Calculated properties

Formula & Symmetry & Case & Theory & Remark & Result \\
\hline
TlKIn2O2 & Cm & - & MACE-MPA-0 (machine-learned potential) & - & enthalpy of formation -0.97 eV/atom \\
InSnBa2 & Cm, No. 8 & ε_[100] = -3%, uniaxial & DFT (PBEsol) & doubtful: it relaxed to a cell whose proportions differ from the given one's by over 8% & density of states within about 0.2 eV of the Fermi energy 0.748 states/eV per atom; average electron speed at the Fermi level 3.331 10⁵ m/s; energy relative to the unstrained structure 4.335 meV per atom; uniaxial stress (tension positive) -0.995 GPa \\
Al6NiIrCo4 & P4mm, No. 99 & - & r2SCAN+rVV10 & doubtful & density of states within about 0.4 eV of the Fermi energy 0.315 states/eV per atom; near-EF spin polarization 22.89 %; maximum atom-resolved spin moment 0.754 μ_B \\
GdSH & P4/nmm & at 4 GPa & r2SCAN meta-GGA & - & maximum atom-resolved spin moment 6.768 μ_B \\
Sn4P5 & C2/m, No. 12 & - & DFT (PBEsol) & without LO-TO splitting & maximum zone-center phonon frequency (no LO-TO splitting) 255 cm-1 \\
delafossite silver aluminate & R-3m, No. 166 & ε_[1-100] = -2.4%, uniaxial & DSH & - & calculated lowest direct bandgap 4.941 eV \\
Ag3CuLaSi2 & Amm2, No. 38 & biaxially strained by -1.5% in the (001) plane & PET-OMat-S (machine-learned potential) & - & volume 18.2 A^3/atom \\
Cr2VTiN4 & Pmmm, No. 47 & at 6 GPa & TASK & - & density of states within about 0.2 eV of the Fermi energy 0.459 states/eV per atom; near-EF spin polarization 58.59 %; maximum atom-resolved spin moment 3.083 μ_B \\
Rh4Mo & I4/mmm, No. 139 & - & TM & doubtful: it includes the strain energy of another functional's geometry & enthalpy of formation -0.08 eV/atom \\
Pt2LuGe2 & I4/mmm, No. 139 & - & r2SCAN-L & doubtful: it includes the strain energy of another functional's geometry & enthalpy of formation -0.65 eV/atom \\
NiPd2Si2 & P3m1, No. 156 & - & MACE-MPA-0 (machine-learned potential) & - & volume 15.5 A^3/atom \\
Ni5Co & P-62m, No. 189 & +2% biaxial strain in (0001), no Poisson relaxation & EAM (force field) & - & energy relative to the unstrained structure 11.27 meV per atom; direction-averaged in-plane stress σip (positive for tension) 7.686 GPa \\